{"compound": "NiCu3 (11-20)", "space_group": "R-3m", "system": "6.2 Å thin film", "method": "LDA", "DOS near E_F (about ±0.2 eV) [states/eV per atom]": 0.624}
{"compound": "PdNb2S6", "space_group": "C2/m", "system": "nanosheet, number of layers: 2", "method": "vdW-DF-cx", "DOS near E_F (about ±0.2 eV) [states/eV per atom]": 0.164}
{"compound": "Ni2CuAl3", "space_group": "Cmmm", "method": "PBEsol", "DOS near E_F (about ±0.2 eV) [states/eV per atom]": 0.269}
{"compound": "gallium nitride (GaN)", "system": "film, in (001) orientation,, around 8 angstroms thick, outermost gallium swapped out for titanium", "method": "PBE", "DOS near E_F (about ±0.2 eV) [states/eV per atom]": 0.410}
{"compound": "rock-salt hafnium carbide (1 1 0)", "system": "9.8 Å thin film", "method": "r2SCAN", "DOS near E_F (about ±0.2 eV) [states/eV per atom]": 0.281}
{"compound": "B2 iron rhodium (1 1 0)", "system": "12.6 Å thin film", "method": "RPBE", "DOS near E_F (about ±0.2 eV) [states/eV per atom]": 0.817, "spin polarization around the Fermi energy [%]": -70.98, "maximum atom-resolved spin moment [Bohr magnetons]": 3.259}
{"compound": "TiNbCN (11-20)", "space_group": "R3m", "system": "7.7 Å thin film", "method": "r2SCAN", "DOS near E_F (about ±0.2 eV) [states/eV per atom]": 0.391}
{"compound": "HfZrNbN3", "space_group": "P3m1", "system": "(11-20) surface, 6.4 Å film", "method": "r2SCAN", "DOS near E_F (about ±0.2 eV) [states/eV per atom]": 0.503}
{"compound": "MnP-type rhodium germanide (0 0 1)", "system": "6.5 Å thin film", "method": "rev-vdW-DF2", "remark": "doubtful", "DOS near E_F (about ±0.2 eV) [states/eV per atom]": 0.291}
{"compound": "SnGe", "system": "(100) film, about 11 Å thick", "method": "PBE", "remark": "doubtful", "DOS near E_F (about ±0.2 eV) [states/eV per atom]": 0.366}
{"compound": "TaTe2", "space_group": "R-3m", "system": "sheet, 2 layers", "method": "PBE+D3(BJ)", "DOS near E_F (about ±0.2 eV) [states/eV per atom]": 0.617}
{"compound": "CoAl2", "system": "film, in (001) orientation,, around 8 angstroms thick, outermost aluminum swapped out for gallium", "method": "r2SCAN", "DOS near E_F (about ±0.2 eV) [states/eV per atom]": 0.293, "spin polarization around the Fermi energy [%]": 43.60, "maximum atom-resolved spin moment [Bohr magnetons]": 1.216}
{"compound": "NiCu2Al3", "space_group": "P-3m1", "system": "(10-10) surface, 7.1 Å film", "method": "optB86b-vdW", "DOS near E_F (about ±0.2 eV) [states/eV per atom]": 0.360}
{"compound": "Hf2Ti2C3N (11-20)", "space_group": "R-3m", "system": "6.3 Å thin film", "method": "LDA", "DOS near E_F (about ±0.2 eV) [states/eV per atom]": 0.403}
{"compound": "NaBi", "space_group": "P4/mmm", "method": "r2SCAN+D4", "DOS near E_F (about ±0.2 eV) [states/eV per atom]": 0.338, "average Fermi velocity [10⁵ m/s]": 11.41}
{"compound": "HfZrH4 (0 1 0)", "space_group": "C2/m", "system": "5.3 Å thin film", "method": "LDA", "DOS near E_F (about ±0.2 eV) [states/eV per atom]": 0.333}
{"compound": "NbW (0 1 0)", "space_group": "Cmme", "system": "9.1 Å thin film", "method": "WC", "DOS near E_F (about ±0.2 eV) [states/eV per atom]": 0.937}
{"compound": "YCu", "space_group": "Pm-3m", "system": "(110) surface, 4.8 Å film", "method": "r2SCAN", "DOS near E_F (about ±0.2 eV) [states/eV per atom]": 0.985}
{"compound": "Ni2GeSi (1 0 0)", "space_group": "Pmn21", "system": "6.8 Å thin film", "method": "LDA", "DOS near E_F (about ±0.2 eV) [states/eV per atom]": 0.412}
{"compound": "ZrTiSi2", "space_group": "Pmn21", "method": "PBEsol", "DOS near E_F (about ±0.2 eV) [states/eV per atom]": 0.291, "isotropic shear modulus μ (Hill approximation) [GPa]": 101.9, "VRH Young's modulus [GPa]": 250.2}
{"compound": "hcp rhodium (10-11)", "space_group": "P63/mmc", "system": "10.4 Å thin film", "method": "PBE", "DOS near E_F (about ±0.2 eV) [states/eV per atom]": 1.823}
{"compound": "Sr2Pt2Cd", "space_group": "Immm", "method": "r2SCAN", "DOS near E_F (about ±0.2 eV) [states/eV per atom]": 0.422}
{"compound": "Sc2PtZn", "system": "film, in (110) orientation,, roughly 9 angstroms thick", "method": "PBE", "DOS near E_F (about ±0.2 eV) [states/eV per atom]": 0.768}
{"compound": "BeNi", "system": "(110) film, about 11 Å thick, with Ti for the outermost Be", "method": "PBE+SOC", "DOS near E_F (about ±0.2 eV) [states/eV per atom]": 0.716}